compound; space group; theory; remark; heat of formation [eV atom⁻¹]
trigonal Cd₂Mn₂SeTe₃; P3m1, No. 156; DFT-PBEsol; not the ground state; -0.17